Computed values

crystal  space group  method  result
Ga5N2P3  R3m  PET-OMat-S (machine-learned potential)  formation energy -0.2 eV per atom
Pt$_{2}$ZrS$_{2}$Se$_{4}$  Cm  r2SCAN+rVV10  m$_{e}$* 0.44 m₀